Calculations on monoclinic strontium gallate (P2$_1$/c) with HSE06 hybrid DFT yield a calculated smallest direct gap of 4.93 eV and a calculated band gap with SOC of 4.93 eV. In experiments on SrGa2O4 (phase not stated), the optical gap is 4.7 eV (optical absorption).
Calculations on orthorhombic TeI$_3$Cl (Pmn2$_1$) with HSE06 hybrid DFT yield a calculated smallest direct gap of 1.88 eV.